DFT results

Crystal & Space group & Functional & Magnetic moment per atom [μB per atom] \\
\hline
Cu$_{2}$YLiGe$_{2}$ & P-3m1 & DFT-r2SCAN & 0.00 \\
AgCdAlTe3 & I-42d & r2SCAN+rVV10 & 0.00 \\